DFT results

YRh2Zn4 (space group P42/mnm) was studied in optB88-vdW, where its density of states within about 0.4 eV of the Fermi level equals 0.443 states/eV per atom.
Cs8AgAuBr6 (space group Immm) was studied in PBEsol, where its electron effective mass equals 0.58 m_e.
A neutral platinum-on-yttrium antisite defect (Pt_Y) in YPtAu2 (space group I-4m2) (36 atoms per supercell, pure elements as reference) was studied in HSE06 (remark: doubtful: it includes the strain energy of another functional's geometry), where its formation energy equals 3.37 eV.
Within r2SCAN, a (0001)-oriented TiZn3 surface (space group P63/mmc) (8.5-Å-thick slab) is found to have a surface energy of 1.57 J/m2.
Within r2SCAN+D3(BJ)-ATM, a (110)-oriented tetragonal rutile vanadium(IV) oxide surface (6.4-Å-thick slab) is found to have a magnetic moment of 0.33 μB/atom.
Within HSE12s, a (101)-oriented Au5Zn4Ge surface (space group P4/mmm) (12.5-Å-thick slab) (remark: doubtful: it includes the strain energy of another functional's geometry) is found to have a surface energy of 0.95 J/m2.
Within PBEsol, CsRbLi2Cd2Te4 (space group C222) is found to have a mean electronic relative permittivity of 6.154 and a long-wavelength refractive index (mean over directions) of 2.481.
Within PBEsol, the neutral gallium self-interstitial (Ga_i) in GaAl5N4P2 (space group P3m1) (36 atoms/cell) is found to have a calculated gap between filled and empty levels of 0.000 eV.
a (10-10)-oriented La3IrPd2Sn3 surface (space group P-62m) (19.6-Å-thick slab) was studied in PBEsol, where its work function equals 2.75 eV.
Within PBEsol, a neutral Al vacancy (next to 3 Al and 7 Mg) in BaMg7Al5 (space group Cm) (26-atom cell) is found to have a density of states within about 0.4 eV of the Fermi level of 0.407 states/eV per atom.
Within LDA, CsAgO (space group I4/mmm) is found to have a formation energy of -0.89 eV/atom.
a (110)-oriented TiNb2V surface (space group F-43m) (4.5-Å-thick slab) was studied in PBEsol+SOC (remark: doubtful), where its work function equals 4.43 eV.
Within MACE-MPA-0 (machine-learned potential), a neutral gallium vacancy (V_Ga) (next to 3 P and 1 Sb) in Ga5P4Sb (space group I-4) (30 atoms per supercell, pure elements as reference) is found to have a formation energy of 2.11 eV.
Within r2SCAN, a (100)-oriented Y4Al2O surface (space group I4/mmm) (4.5-Å-thick slab) is found to have a surface energy of 1.11 J/m2.
A neutral yttrium-on-scandium antisite defect (Y_Sc) in YScO2 (space group R-3m) (28 atoms/cell) was studied in r2SCAN50, where its calculated widest gap near the Fermi level equals 0.341 eV and its calculated gap between filled and empty levels equals 0.341 eV.
A neutral Cd vacancy in CdHgZn2S4 (space group I-4) (32-atom cell) was studied in HSE06 (remark: doubtful: the moment doesn't fit the electron count, so bands are partly filled on this k-mesh), where its calculated widest gap near the Fermi level equals 1.692 eV, its calculated gap between filled and empty levels equals 0.000 eV, its net spin moment of the cell equals 1.75 μB and its largest spin moment on one atom equals 0.246 μB.
A neutral Ge vacancy (next to 3 C) in Ge3Si5C6 (space group Cm) (42-atom cell) was studied in TASK, where its density of states within about 0.4 eV of the Fermi level equals 0.162 states/eV per atom.
Within r2SCAN+rVV10, cobalt replacing silver (Co_Ag) (site 1 of 2) in Ag2HgGeTe4 (space group I-4) (1/8 substitution) (remark: doubtful: the run may have ended in a false, metastable or unconverged electronic or spin state) is found to have a substitution energy of 0.59 eV.
Copper replacing cadmium (Cu_Cd) (site 1 of 2) in Cd2Zn2Se3Te (space group R3m) (1/8 substitution) was studied in PBEsol, where its substitution energy equals 1.30 eV.
Within TASK, a (10-10)-oriented CaMgSc2Zn4 surface (space group R-3m) (6.8-Å-thick slab) is found to have a work function of 2.99 eV.
Within SevenNet-0 (machine-learned potential), arsenic replacing selenium (As_Se) (site 4 of 6) in MgCd3Zn2Se6 (space group Cm) (1/18 substitution) is found to have a substitution energy of 1.56 eV.
A neutral silver vacancy (V_Ag) (next to 8 Ag and 4 Pd) in Pd2Ag5 (space group P-1) (28 atoms/cell) was studied in HSE06, where its density of states within about 0.4 eV of the Fermi level equals 0.216 states/eV per atom.
A neutral bromine vacancy (V_Br) in hexagonal lanthanum tribromide (24-atom simulation cell, Br-rich chemical potentials) was studied in SevenNet-l3i5 (machine-learned potential), where its formation energy equals 2.45 eV.
Within HSE06, a neutral carbon vacancy (V_C) (site 1 of 4) in Zr3Ta4C7 (space group P-1) (42 atoms/cell) is found to have a density of states within about 0.4 eV of the Fermi level of 0.192 states/eV per atom.